crystal  space group  method  energy of formation [eV/atom]
Pd2Ag2Zn  I4/mmm  r2SCAN-L  -0.3
Ta₂WB₂  No. 127  BEEF-vdW  -0.7